Q: What does r2SCAN+rVV10 give for the reaction [C2H3O2]* + Ru(tmm)(CO)3 → [C2H3O2]Ru(tmm)(CO)2* + CO (Ru(tmm)(CO)3 = tricarbonyl(trimethylenemethane)ruthenium) at a full inhibitor layer of acetic acid (bound by AcOH + OH* → C2H3O2* + H2O; 3.4 per nm²) on amorphous SiO<sub>2</sub> film surface with an areal OH density of 4.1/nm² (1.45 nm² cell) (remark: not checked against measurements; an unconfirmed saddle; one patch of a glass that a learned potential made; the slab has a lower form)?
A: The energy of the transition state with respect to the separated reactants is 1.25 eV and the E<sub>a</sub> from the adsorbed state is 1.86 eV.

Task: estimate the r2SCAN result for the IDB*-type inversion domain boundary on the (10-10) plane of zinc oxide (P6<sub>3</sub>mc, #186) (remark: not checked against measurements).
Answer: fault energy per unit area 167 mJ/m²

Task: estimate the r2SCAN ΔSCF result for an Al atom (bonded to 5 O at 1.76 to 2.13 Å; 4.0 Å into the amorphous Al2O3 from the electrode's outer plane) in a stack of amorphous Al<sub>2</sub>O<sub>3</sub> sandwiched between TiN(001) electrodes (remark: atoms' shifts narrowly missed their lab check; one small model of the interface; the stack has a lower, rebuilt form; the shift's zero is unsure by a few tenths of an eV; the frozen core made Al's shifts 12% off in test molecules).
Answer: Al 2p CLS vs. mean BE in a-Al<sub>2</sub>O<sub>3</sub> at 3–5.5 Å from the metal -0.10 eV

Q: What does r2SCAN ΔSCF on r2SCAN+rVV10 geometries give for a B atom (bonded to 3 C, and to N of the surface) of intact adsorbed BMe3 on (0001)-oriented β-Si<sub>3</sub>N<sub>4</sub> with surface concentrations of 6.0 × 10¹⁴ NH<sub>2</sub>/cm² and 6.0 × 10¹⁴ NH/cm² (coverage 0.67 per nm²) (remark: not checked against measurements)?
A: The core-level B 1s binding-energy shift (relative to B bonded to 3 C in gaseous BMe3) is -3.69 eV, the initial-state part of the B 1s shift (relative to B bonded to 3 C in gaseous BMe3) is -1.96 eV and the final-state (screening) part of the B 1s shift (relative to B bonded to 3 C in gaseous BMe3) is -1.73 eV.